Calculated properties

| Formula | Symmetry | Method | Result |
|---|---|---|---|
| EuGeSbO6 | P312 | DFT (r2SCAN) | electron density-of-states effective mass 12 m_0; effective density of states in the conduction band at 300 K 9.9e+20 cm^-3; energy separation to the next conduction band of the same spin 3.65 eV; separation between the spin-up and spin-down conduction band minima 3.57 eV; hole eff. mass 4.1 m_0; density-of-states mass m_d* for holes 4.4 m_0 |
| SbOF3 | Cmcm | r2SCAN+rVV10 | computed direct band gap with SOC 2.51 eV |
| Ti2V3Si4 | P21/c | DFT (r2SCAN) | shear modulus 121 GPa; modulus of elasticity in tension 296 GPa; Poisson coefficient 0.23; theoretical density 4.86 g/cm³; bulk modulus −V(∂P/∂V) 180 GPa; universal anisotropy index A^U 0.10 |
| CeNa2Cl5 | Cmcm, #63 | r2SCAN+U | E_form -2.34 eV atom⁻¹ |
| ScZrNi | Cm | DFT (r2SCAN) | Fermi-level density of states 0.78 per eV per atom |
| ScAgBaSe2S | Cmcm, #63 | DFT (r2SCAN) | effective mass of holes in the a direction 0.33 m_0; hole effective mass along c 1.1 m_0; m_h* along b 1.3 m_0 |
| SrKAsCl6 | P312, #149 | r2SCAN+rVV10 | unsigned quadrupole coupling constant (QCC) of Sr 27.1 MHz; highest-frequency Sr NQR line 4.51 MHz; electric field gradient V_zz at As 0.031 ×10²¹ V/m²; η of the EFG at As 0.00; unsigned quadrupole coupling constant (QCC) of As 0.234 MHz; highest-frequency As NQR line 0.117 MHz |
| VO2F | P1 | DFT (r2SCAN) | NN V–O separation 1.61 Å; NN V–F separation 1.82 Å |